[G0W0@r²SCAN] ordered Cs0.5K2Li0.5Sb in P63/mmc, hexagonal, gap: G0W0, wavelength: 589, thickness: 50: computed band gap by G0W0 to which the spectrum is moved = 1.60 eV